DFT results

r²SCAN+rVV10 predicts that HfSn2Se5Te (Cm) has a density ρ of 6.304 g cm⁻³, a mean nearest-neighbour distance of 2.701 Å, a unit-cell edge length a of 14.54 Å, a b of 3.784 Å, a c of 9.312 Å and a β (conventional cell) of 105.2 °.

r²SCAN gives orthorhombic K₃SbS₂Se₂ (Fmm2) a density ρ of 3.070 g cm⁻³, a mean nearest-neighbour distance of 2.695 Å, a unit-cell edge length a of 10.53 Å, a b of 11.78 Å, a c of 8.046 Å and a K–neighbour distance averaged over the 6 closest atoms of 3.361 Å.

r²SCAN gives rhombohedral In₄BAs₅ (R3m) a density ρ of 5.466 g cm⁻³, a mean nearest-neighbour distance of 2.476 Å, a unit-cell edge length a of 4.161 Å, a c of 51.34 Å and an average As-site bond length (first coordination sphere) of 2.551 Å.

r²SCAN predicts that tetragonal gold copper indium selenide AuCuIn₂Se₄ (I4̄) has a density ρ of 6.422 g cm⁻³, a mean nearest-neighbour distance of 2.495 Å, a unit-cell edge length a of 5.919 Å, a c of 11.90 Å and a mean bond length between the Se site and its 4 nearest neighbours of 2.570 Å.